Task: estimate the r2SCAN+rVV10 result for P-3m1 Sc2C(0001) on P42/mnm TaO2(100).
Answer: ideal work of separation (W_sep) 3.04 J m-2, shortest interatomic distance across the interface 2.11 Å and V_CPD -0.06 eV

Task: estimate the r2SCAN+rVV10 result for the interface between cadmium(0001) and carbon(0001) (graphite structure) (remark: this method failed its lab check).
Answer: separation work 0.45 J m-2, work of adhesion (lesser of the work of separation and twice the metal surface energy) 0.45 J m-2 and contact angle 92 °

Task: estimate the r2SCAN+rVV10 result for the hexagonal lanthanum(0001)/tetragonal tungsten disilicide (001) interface.
Answer: ideal work of separation (W_sep) 3.47 J m-2, shortest interatomic distance across the interface 2.91 Å and V_CPD -1.23 eV

Task: estimate the r2SCAN+rVV10 result for the tetragonal InGaAs2(100) [zincblende (110)]/rhombohedral germanium telluride (11-20) interface.
Answer: ideal work of separation (W_sep) 0.62 J m-2, shortest interatomic distance across the interface 2.47 Å and dipole potential step across the interface -0.09 eV

Task: estimate the r2SCAN+rVV10 result for the monoclinic tantalum ditelluride (20-1)/cubic ytterbium(111) interface.
Answer: ideal work of separation (W_sep) 1.90 J m-2 and shortest interatomic distance across the interface 3.11 Å

Q: What does r2SCAN+rVV10 give for the tetragonal molybdenum disilicide (001)/rhombohedral germanium telluride (11-20) interface (remark: this method failed a lab check: work of separation)?
A: The ideal work of separation (W_sep) is 1.38 J m-2.

Task: estimate the r2SCAN+rVV10 result for the β-Zr2N2S(10-10)/zinc-blende boron nitride (110) interface.
Answer: ideal work of separation (W_sep) 0.64 J m-2, shortest interatomic distance across the interface 1.94 Å and dipole potential step across the interface -0.14 eV

Task: estimate the r2SCAN+rVV10 result for the orthorhombic distrontium silicide (001)/tetragonal thorium oxytelluride (001) interface.
Answer: ideal work of separation (W_sep) 0.67 J m-2, shortest interatomic distance across the interface 3.35 Å and dipole potential step across the interface -1.98 eV

Task: estimate the r2SCAN+rVV10 result for the interface between cobalt aluminide (110) and antimony trioxide (100) (valentinite structure) (remark: this method failed its lab check).
Answer: separation work 0.86 J m-2, work of adhesion (lesser of the work of separation and twice the metal surface energy) 0.86 J m-2 and contact angle 133 °

Task: estimate the r2SCAN+rVV10 result for the orthorhombic strontium hafnate (001)/tetragonal manganese(II) fluoride (100) interface.
Answer: ideal work of separation (W_sep) 1.87 J m-2, shortest interatomic distance across the interface 1.96 Å and dipole potential step across the interface -1.43 eV

Q: What does r2SCAN+rVV10 give for the interface between silver(001) and nickel disilicide (110) (fluorite structure)?
A: The separation work is 2.02 J m-2, the work of adhesion (lesser of the work of separation and twice the metal surface energy) is 2.02 J m-2, the contact angle is 56 ° and the equilibrium interface separation d_eq is 2.11 Å.

Task: estimate the r2SCAN+rVV10 result for the trigonal MgO2H2(0001)/chalcopyrite silver gallium telluride (103) interface.
Answer: ideal work of separation (W_sep) 0.18 J m-2, shortest interatomic distance across the interface 2.63 Å and dipole potential step across the interface -0.29 eV

Q: What does r2SCAN+rVV10 give for the trigonal tantalum hemicarbide (10-10)/β-BaO2H2(001) interface (remark: this method failed a lab check: work of separation)?
A: The ideal work of separation (W_sep) is 1.81 J m-2.

Task: estimate the r2SCAN+rVV10 result for the A15 Nb3Te(111)/orthorhombic titanium monosilicide (001) interface.
Answer: ideal work of separation (W_sep) 3.61 J m-2, shortest interatomic distance across the interface 2.43 Å and V_CPD -0.32 eV

Q: What does r2SCAN+rVV10 give for the trigonal SrMg2Sb2(0001)/monoclinic arsenic telluride (001) interface?
A: The ideal work of separation (W_sep) is 0.47 J m-2, the shortest interatomic distance across the interface is 2.69 Å and the dipole potential step across the interface is -0.38 eV.

Q: What does r2SCAN+rVV10 give for the interface between tin(100) and lanthanum oxyorthosilicate (−101) (X1 oxyorthosilicate structure) (remark: this method failed a lab check: a work of adhesion's change between two substrates)?
A: The separation work is 0.57 J m-2, the work of adhesion (lesser of the work of separation and twice the metal surface energy) is 0.57 J m-2 and the contact angle is 92 °.

Q: What does r2SCAN+rVV10 give for the hexagonal PtSn(10-10)/hexagonal chromium antimonide (10-10) interface?
A: The ideal work of separation (W_sep) is 2.34 J m-2, the shortest interatomic distance across the interface is 2.75 Å and the V_CPD is -0.49 eV.

Task: estimate the r2SCAN+rVV10 result for the tetragonal AlInAs2(100) [zincblende (110)]/orthorhombic tin monosulfide (100) interface.
Answer: ideal work of separation (W_sep) 0.45 J m-2, shortest interatomic distance across the interface 2.26 Å and dipole potential step across the interface 0.91 eV

Q: What does r2SCAN+rVV10 give for the cubic yttrium phosphide (100)/rhombohedral bismuth(0001) interface?
A: The ideal work of separation (W_sep) is 0.53 J m-2, the shortest interatomic distance across the interface is 3.29 Å and the V_CPD is -0.12 eV.

Q: What does r2SCAN+rVV10 give for the cubic gallium nitride (110)/cubic yttrium nitride (100) interface?
A: The ideal work of separation (W_sep) is 1.12 J m-2, the shortest interatomic distance across the interface is 2.06 Å and the dipole potential step across the interface is 1.48 eV.

Q: What does r2SCAN+rVV10 give for the monoclinic niobium pentoxide (100)/ferroelectric orthorhombic hafnium oxide (210) interface?
A: The ideal work of separation (W_sep) is 1.97 J m-2, the shortest interatomic distance across the interface is 2.01 Å and the dipole potential step across the interface is 0.65 eV.

Q: What does r2SCAN+rVV10 give for Cu(111) on SrO-ended SrTiO3(001) (cubic perovskite structure) (remark: this method failed a lab check: a work of adhesion's change between two substrates)?
A: The separation work is 0.89 J m-2, the work of adhesion (lesser of the work of separation and twice the metal surface energy) is 0.89 J m-2 and the contact angle is 121 °.

Q: What does r2SCAN+rVV10 give for the cubic TiPtSn(110)/orthorhombic silver metasilicate (011) interface?
A: The ideal work of separation (W_sep) is 2.66 J m-2, the shortest interatomic distance across the interface is 1.84 Å and the dipole potential step across the interface is 0.61 eV.

Q: What does r2SCAN+rVV10 give for the monoclinic PbTi3O7(100)/monoclinic strontium pyroborate (001) interface?
A: The ideal work of separation (W_sep) is 1.31 J m-2, the shortest interatomic distance across the interface is 2.04 Å and the dipole potential step across the interface is 0.53 eV.

Q: What does r2SCAN+rVV10 give for the monoclinic arsenic triselenide (010)/cubic cadmium sulfide (110) interface?
A: The ideal work of separation (W_sep) is 0.38 J m-2, the shortest interatomic distance across the interface is 3.12 Å and the dipole potential step across the interface is -0.59 eV.

Q: What does r2SCAN+rVV10 give for 2L-MoCu2Se4 (remark: this method failed a lab check: work of separation)?
A: The work of adhesion (W_ad) is 0.32 J m-2.

Task: estimate the r2SCAN+rVV10 result for the rhombohedral RbLuS2(0001)/orthorhombic Cs2Se3(110) interface.
Answer: ideal work of separation (W_sep) 0.38 J m-2, shortest interatomic distance across the interface 3.27 Å and dipole potential step across the interface -1.75 eV

Task: estimate the r2SCAN+rVV10 result for the tetragonal diplatinum silicide (112)/cubic YPt3(110) interface.
Answer: ideal work of separation (W_sep) 4.34 J m-2, shortest interatomic distance across the interface 2.36 Å and V_CPD 0.42 eV

Task: estimate the r2SCAN+rVV10 result for the interface between nickel monoaluminide (110) and Al-terminated Ti2AlN(0001) (211 MAX structure).
Answer: separation work 3.00 J m-2, work of adhesion (lesser of the work of separation and twice the metal surface energy) 3.00 J m-2, contact angle 60 ° and equilibrium interface separation d_eq 2.03 Å

Q: What does r2SCAN+rVV10 give for R-3m B6As(10-11) on F-43m GaN(110)?
A: The ideal work of separation (W_sep) is 3.53 J m-2, the shortest interatomic distance across the interface is 1.55 Å and the dipole potential step across the interface is 1.28 eV.

Task: estimate the r2SCAN+rVV10 result for P63/mcm Y5Ge3(10-10) on Fm-3m LaMg3(110).
Answer: ideal work of separation (W_sep) 1.86 J m-2, shortest interatomic distance across the interface 2.69 Å and V_CPD 0.71 eV

Task: estimate the r2SCAN+rVV10 result for the tetragonal InGaP2(112) [zincblende (110)]/cubic germanium(110) interface, lattice match 2.
Answer: ideal work of adhesion 2.14 J m-2, shortest interatomic distance across the interface 2.36 Å and potential energy step across the interfacial dipole layer -0.13 eV